Crystal, Space group, Case, Method, Remark, Result
Ta3C2S2, P-3m1, (0001) facet, the study of adsorption in HSE06+D4 (starting from r2SCAN's structures), -, adsorption energy of H by HSE06+D4 0.34 eV
K2TiSb2S6, P-3, "(0001) facet, slab: large", the study of adsorption in HSE06+D4 (starting from r2SCAN+rVV10's structures), -, adsorption energy of H by HSE06+D4 0.34 eV
Li2Mg3W5N10, R3m, (0001) facet, the study of adsorption in HSE06+D4 (starting from r2SCAN's structures), on one of two sides that nearly tie, adsorption energy of H by HSE06+D4 -1.66 eV; adsorption energy of Cl by HSE06+D4 -0.15 eV; adsorption energy of H less that of Cl by HSE06+D4 -1.50 eV
RhIr2S4, C2/m, (100) facet, the study of adsorption in HSE06+D4 (starting from r2SCAN+rVV10's structures), -, adsorption energy of H by HSE06+D4 -1.14 eV; adsorption energy of S by HSE06+D4 -1.31 eV; adsorption energy of H less that of S by HSE06+D4 0.18 eV